Simulation summary

With rev-vdW-DF2, we obtain for outward diffusion of O at the Co/Si-terminated CoSi(100) surface (the most weakly bound atom of an adsorbed layer of 5.1 O atoms/nm² (4 per cell), with the others left on the surface, from its most stable site up to 2.15 Å deep to that on the surface) (remark: not checked against measurements; rough, as the saddle is mainly a motion of other atoms; the saddle leads to a state with another adatom moved) a zero-point energy correction to the barrier of -0.03 eV and an attempt frequency ν0 (T = 300 °C) of 8.1e+12 s⁻¹. Calculations on a Re substitutional on C (Re_C) in 4H-carborundum (4H polytype, C k site, charge state +3, Re relaxed off-site, free-carrier scattering neglected, directionally averaged) with r2SCAN + T-matrix and Boltzmann transport (remark: this method missed its lab check on dopants that give free carriers; the defect's scattering is probably a little low) yield a defect concentration for a 10% reduction in lattice thermal conductivity at room temperature of 8e+17 per cm³ and a defect concentration for a 50% reduction in lattice thermal conductivity at room temperature of 1.7e+19 per cm³. With r2SCAN molecular dynamics, we obtain for one impact of a neutral 25 eV Ne atom on surface obtained by adding 13.5 F atoms per nm² to pristine Si(100) with tilted dimers in p(2×2) order (θi = 0°, b = 0.72 Å from F at +1.0 Å and 1.81 Å from Si at −0.2 Å relative to the top, T_slab = 0 K) (remark: one trajectory, not a mean) an E_kin of the remaining atoms at the final time step (491 fs) of 7.99 eV, a potential energy change at the end of the simulation (491 fs) of 5.93 eV and a final energy loss to the surrounding solid through damping after 491 fs of 8.85 eV. Calculations on a Sc substitutional on Zr (Sc_Zr) in monoclinic zirconium oxide (net charge +1, spin quantum number 1, approx. C1 local symmetry) with HSE06 (remark: a lower, rearranged state exists) yield a net spin magnetization summed over all O sites of 2.07 electrons, a net spin magnetization summed over all Sc sites of -0.01 electrons and a net spin magnetization summed over all Zr sites of -0.06 electrons. With B2GP-PLYP-D3(BJ)//ωB97X-D3(BJ), we obtain for the gas-phase dissociative ionization e⁻ + W(CO)4(NMe3) → W(CO)4 + NMe3⁺ + 2 e⁻ (remark: not checked against measurements) a thermochemical threshold at 0 K of 9.66 eV. Calculations on CH2CHCCH* → CHCHCCH* + H* on Rh(100) with RPBE//rev-vdW-DF2 yield an activation barrier relative to the adsorbed reactant of 0.44 eV and a transition-state energy relative to the gas-phase reactant of -2.30 eV. With DD-PBE0 on HSE06 geometries, we obtain for an Ag substitutional on Sn (Ag_Sn) in tetragonal rutile stannic oxide (charge 0, spin 1/2, about C2h symmetry, nucleus: Sn with 6 O at 2.05 to 2.09 Å, 3.71 Å from the atom with the most spin, mean of 2 alike) a Voronoi spin population of the atom of 0.000 electrons. Calculations on an In atom (bonded to 6 O at 2.14 to 2.58 Å) in amorphous In-Ga-Zn oxide (In:Ga:Zn = 1:1:2) (defect-free, quenched sample 7) with r2SCAN (remark: such values missed their lab check, which had only other elements; a learned potential made the glass) yield a QCC C_Q for In-115 of 234 MHz and an EFG asymmetry parameter η of 0.65. Calculations on the aqueous Si(OH)F2-OSiH3 + HF reaction (Si–O cleavage, SiO2 cluster model) (2 additional explicit H₂O, etchant at 1 mol L⁻¹, associative reaction path) with LC-ωPBE-D3(BJ)/SMD//B3LYP-D4 (remark: this method missed its lab check; the change with temperature is unreliable) yield a log₁₀(k_TST/s⁻¹) per bond (80 °C, [etchant] = 1 M) of 5.3. With rev-vdW-DF2, we obtain for RhCl on Al/Rh-terminated RhAl(110) with 4.0 preadsorbed Cl atoms/nm² (1.01 nm² of surface per periodic cell) a total net Bader charge summed over the adsorbate atoms of -1.16 e, a ΔΦ (after minus before adsorption) of 0.31 eV and a highest unscaled harmonic adsorbate frequency ω_max of 271 1/cm. With harmonic transition-state theory on rev-vdW-DF2, we obtain for the reaction HCOOH* → HCO* + OH* on Mo(321) precovered with 1.8 acac per nm² (1.67 nm² cell, acac: acetylacetonate) (remark: this method missed its lab check on clean surfaces' barriers; the layer has a lower arrangement that the search missed) a lg(k_fwd/s⁻¹) at 200 °C of 10.4, a lg(k_fwd/s⁻¹) at 300 °C of 10.9, a lg(k_fwd/s⁻¹) at 400 °C of 11.1 and a log10(k_rev/s⁻¹) at 300 °C, per site at unit coverages of -5.8. With LAK on r2SCAN+rVV10 geometries, we obtain for HfS2 (P-3m1) with 2.08% Nb substitution for Hf (3.1×10²⁰ cm⁻³) (bulk layered crystal, periodic array of neutral dopants, at the undoped r2SCAN+rVV10 lattice, site symmetry 2/m, no spin-orbit coupling) (remark: not checked against measurements; another form is close in energy, and other methods may prefer it) a computed Ē_IB,maj − E_VBM of the lowest in-gap impurity band of 0.76 eV, a computed bottom of the lowest-lying majority-spin impurity band within the bandgap, relative to the VBM of 0.68 eV, a computed E_top − E_VBM of the lowest majority-spin in-gap impurity band of 0.80 eV, an electron filling of the lowest-lying majority-spin impurity band within the bandgap of 100 %, a Nb site-projected fraction of the lowest majority-channel impurity band in the gap of 62 % and a share of the lowest majority-spin impurity band in the gap residing on Nb's neighboring atoms of 18 %. Calculations on an O atom (bonded to 1 Ga and 2 Zn; 3.31 Å from the defect) at an O vacancy with one H 4.2 Å away (charge -1; as H on metal; the missing O was bonded to 1 Ga and 3 Zn; the metals nearest to the vacant site are Zn at 1.4 Å, Zn at 1.4 Å, Zn at 1.6 Å, Zn at 3.4 Å and Zn at 3.4 Å) in a-In–Ga–Zn–O with cation ratio In:Ga:Zn = 1:3:6 with r2SCAN (remark: such values missed their lab check; a learned potential made the glass; metals trap two of the electrons, and in HSE06 such forms are almost never as stable as charge +1) yield a ¹⁷O quadrupole coupling constant (C_Q) of 5.32 MHz and an EFG asymmetry parameter η of 0.40. Calculations on a free-standing (011) film of 8 cation layers cut from monoclinic (P21/c) Hf0.5Zr0.5O2 (Hf and Zr in alternate planes, with 1 NH3 taken up on each face per 38 Å² cell) with LDA on r2SCAN+rVV10 geometries (remark: not checked against measurements) yield a surface energy (mean of both faces, relative to the crystal and free NH3 at 0 K) of 0.95 J m-2, an E − E_ref (ref.: bulk monoclinic P21/c with isolated NH3 at 0 K) of 277.7 meV per cation and a ΔE_ads per NH3 vs. the bare slab (exothermic if negative) of -1.901 eV. With r2SCAN+rVV10, we obtain for the etch step *HfF4 + *O + HF(g) + HF(g) → *HfF4-F + *O-H + HF(g) (HF splitting its H-F bond over HfF4 and O, with a second HF as the proton's relay) on fluorinated (-111) facet of m-HfO2 carrying 18.3 F per square nanometre (Hf site, CN = 7, starting bonds (Å): O 1.96/1.98/2.22, F 2.01/2.05/2.14/2.34, cell 1.31 nm²) (remark: not checked against measurements; the surface is metastable, as it has a lower form) a coadsorption energy of the two molecules before reaction (negative = bound) of -1.37 eV and a ΔE_rxn (separated reactants → separated products) of 0.43 eV. Calculations on the Zn–vacancy complex (Zn_Ga–V_As) in gallium(III) arsenide (charge +1, spin 1/2, about Cs symmetry, nucleus: As with 4 Ga at 2.45 to 2.46 Å, 6.19 Å from the atom with the most spin) with PBEsol on HSE06 geometries (remark: this charge is never the stable one) yield a Voronoi spin population of the atom of 0.013 electrons.